Simulation summary

Calculations on RhAsSe (No. 198) with AM05 yield a volume per atom of 17.6 A^3/atom.
With r2SCAN+SOC, we obtain for a neutral Sc self-interstitial (Scᵢ) in ScZr₄Se₈ (No. 166) (periodic cell with 26 atoms) a density of states N(E) averaged over approximately E_F ± 0.4 eV of 0.477 states/eV per atom.